DFT results

HSE run on BaF₆Sn in Fm-3m, No. 225, (001) biaxial strain, ε = -1.6% (remark: without LO-TO splitting) finished: highest-frequency Γ mode without LO–TO splitting = 623 cm^-1